{"formula": "RaPu(PO4)2", "sg": "C2/c", "xc": "r²SCAN+U", "average volume of radium atoms by Bader partitioning [Å^3]": 26.9, "average volume of plutonium atoms by Bader partitioning [Å^3]": 15.2, "average volume of phosphorus atoms by Bader partitioning [Å^3]": 2.7, "average volume of oxygen atoms by Bader partitioning [Å^3]": 14.2}
{"formula": "Ag6GaAl5", "sg": "C2/m, #12", "xc": "r²SCAN", "ħω_p (intraband, unscreened) [eV]": 7.33, "minimum principal-axis bare plasma energy ħω_p,min [eV]": 6.38, "ħω of the lowest plasmon [eV]": 10.91, "−ε_1/ε_2 at 633 nm": 0.88, "total solar absorptance of an opaque surface [%]": 21, "daylight transmission at 10 nm thickness [%]": 20}